Simulation summary

Within HISS, near-interfacial O_i defect in an a-Al<sub>2</sub>O<sub>3</sub>/a-InGaZn<sub>4</sub>O<sub>7</sub> stack (depth of 0.1 Å in amorphous Al<sub>2</sub>O<sub>3</sub> from interface 1, 2 O neighbor(s) in charge state +2, 2 Al and 3 Zn neighbor(s) in charge state -2) (remark: one site in one model; a metastable level in HSE06; the defect moves or rebonds away from this site; not converged with the cell's size; the same calculation in HSE06 missed its lab check) is found to have a trap energy E<sub>T</sub> − E<sub>V</sub> for the 0/-1 transition, with respect to the a-InGaZn<sub>4</sub>O<sub>7</sub> valence band of 2.13 eV. Within r²SCAN, near-interfacial O_i defect in an a-HfO<sub>2</sub>/a-InGaZn<sub>4</sub>O<sub>7</sub> stack (depth of 1.0 Å in amorphous InGaZn<sub>4</sub>O<sub>7</sub> from interface 2, 2 O neighbor(s) in charge state +2, 2 Hf and 1 Zn neighbor(s) in charge state -2) (remark: one site in one model; one charge is only metastable; the glass itself may hold the carrier; the defect moves or rebonds away from this site; not converged with the cell's size; its depth differs with its charge; the same calculation in HSE06 missed its lab check) is found to have a trap energy E<sub>T</sub> − E<sub>V</sub> for the 0/-1 transition, with respect to the a-InGaZn<sub>4</sub>O<sub>7</sub> valence band of 1.34 eV.